First-principles data

| formula | space group | functional | result |
|---|---|---|---|
| CuGa3 | P4/mmm | r2SCAN meta-GGA | interband ε_2 at 0.5 eV 97; interband ε_2 at 0.75 eV 58; interband ε_2 at 1 eV 70; interband ε_2 at 1.25 eV 80; interband ε_2 at 1.5 eV 57; interband ε_2 at 2 eV 26 |
| MgPt2Si | Cmcm | r2SCAN meta-GGA | interband ε_2 at 0.5 eV 36; interband ε_2 at 0.75 eV 31; interband ε_2 at 1 eV 21; interband ε_2 at 1.25 eV 21; interband ε_2 at 1.5 eV 20; interband ε_2 at 2 eV 14 |
| Sr3Pd6Ga2 | Im-3m | r2SCAN meta-GGA | interband ε_2 at 3 eV 9.3; interband ε_2 at 5 eV 3.6 |
| Mg6RhCu5 | Cmmm | r2SCAN meta-GGA | interband ε_2 at 0.5 eV 92; interband ε_2 at 0.75 eV 50; interband ε_2 at 1 eV 22; interband ε_2 at 1.25 eV 13; interband ε_2 at 1.5 eV 11; interband ε_2 at 2 eV 14 |
| La2BiSb | R-3m | r²SCAN+rVV10 | interband ε_2 at 3 eV 11; interband ε_2 at 5 eV 10 |
| CaCu4Al6 | P-6m2 | r2SCAN meta-GGA | interband ε_2 at 3 eV 18; interband ε_2 at 5 eV 4.8 |
| Mo2Ir3B5 | Imm2 | r2SCAN meta-GGA | interband ε_2 at 0.5 eV 68; interband ε_2 at 0.75 eV 43; interband ε_2 at 1 eV 35; interband ε_2 at 1.25 eV 36; interband ε_2 at 1.5 eV 31; interband ε_2 at 2 eV 23 |
| BaSnAs2 | I4/mcm | r²SCAN+rVV10 | interband ε_2 at 3 eV 13; interband ε_2 at 5 eV 12 |
| Ti5Fe3 | P4/mmm | r2SCAN meta-GGA | interband ε_2 at 0.5 eV 53; interband ε_2 at 0.75 eV 32; interband ε_2 at 1 eV 28; interband ε_2 at 1.25 eV 29; interband ε_2 at 1.5 eV 27; interband ε_2 at 2 eV 35 |
| ScNiB2 | Pnma | r2SCAN meta-GGA | interband ε_2 at 0.5 eV 40; interband ε_2 at 0.75 eV 52; interband ε_2 at 1 eV 44; interband ε_2 at 1.25 eV 41; interband ε_2 at 1.5 eV 31; interband ε_2 at 2 eV 18 |
| AuSbTe2 | R-3m | r²SCAN+rVV10 | interband ε_2 at 3 eV 6.6; interband ε_2 at 5 eV 2.4 |
| Y3ZrCu4 | P4/mmm | r2SCAN meta-GGA | interband ε_2 at 0.5 eV 82; interband ε_2 at 0.75 eV 63; interband ε_2 at 1 eV 35; interband ε_2 at 1.25 eV 18; interband ε_2 at 1.5 eV 11; interband ε_2 at 2 eV 8.8 |
| YPdCu | P-6m2 | r2SCAN meta-GGA | interband ε_2 at 3 eV 12; interband ε_2 at 5 eV 7.1 |
| Ca3Mg2Sn4 | C2/m | r2SCAN meta-GGA | interband ε_2 at 3 eV 19; interband ε_2 at 5 eV 5.2 |
| TiPd2Ag | P4/mmm | r2SCAN meta-GGA | interband ε_2 at 0.5 eV 32; interband ε_2 at 0.75 eV 24; interband ε_2 at 1 eV 20; interband ε_2 at 1.25 eV 23; interband ε_2 at 1.5 eV 24; interband ε_2 at 2 eV 28 |
| Ba2IrN | P4/mmm | r²SCAN+rVV10 | interband ε_2 at 3 eV 5.3; interband ε_2 at 5 eV 3.0 |
| Rh3Zn8 | C2/m | r2SCAN meta-GGA | interband ε_2 at 0.5 eV 68; interband ε_2 at 0.75 eV 44; interband ε_2 at 1 eV 28; interband ε_2 at 1.25 eV 23; interband ε_2 at 1.5 eV 18; interband ε_2 at 2 eV 14 |
| WPt3Zn2 | P4/mmm | r2SCAN meta-GGA | interband ε_2 at 0.5 eV 44; interband ε_2 at 0.75 eV 35; interband ε_2 at 1 eV 32; interband ε_2 at 1.25 eV 30; interband ε_2 at 1.5 eV 32; interband ε_2 at 2 eV 23 |
| Y5BSe4 | I4/m | r2SCAN meta-GGA | interband ε_2 at 3 eV 5.1; interband ε_2 at 5 eV 7.2 |
| Th6Mn23-type Yb6Fe23 | - | r2SCAN meta-GGA | interband ε_2 at 0.5 eV 99; interband ε_2 at 0.75 eV 50; interband ε_2 at 1 eV 41; interband ε_2 at 1.25 eV 29; interband ε_2 at 1.5 eV 23; interband ε_2 at 2 eV 18 |
| BaPtCuBi2 | P2_1/m | r²SCAN+rVV10 | interband ε_2 at 0.5 eV 47; interband ε_2 at 0.75 eV 36; interband ε_2 at 1 eV 23; interband ε_2 at 1.25 eV 18; interband ε_2 at 1.5 eV 16; interband ε_2 at 2 eV 12 |
| WMo2PtN | P4/mmm | r2SCAN meta-GGA | interband ε_2 at 0.5 eV 112; interband ε_2 at 0.75 eV 64; interband ε_2 at 1 eV 45; interband ε_2 at 1.25 eV 37; interband ε_2 at 1.5 eV 33; interband ε_2 at 2 eV 19 |
| AgIrBr6 | C2/m | r²SCAN+rVV10 | interband ε_2 at 0.5 eV 35; interband ε_2 at 0.75 eV 5.9; interband ε_2 at 1 eV 4.7; interband ε_2 at 1.25 eV 4.1; interband ε_2 at 1.5 eV 2.7; interband ε_2 at 2 eV 1.2 |
| SrInSi | P6_3/mmc | r2SCAN meta-GGA | interband ε_2 at 0.5 eV 4.5; interband ε_2 at 0.75 eV 22; interband ε_2 at 1 eV 13; interband ε_2 at 1.25 eV 12; interband ε_2 at 1.5 eV 9.9; interband ε_2 at 2 eV 13 |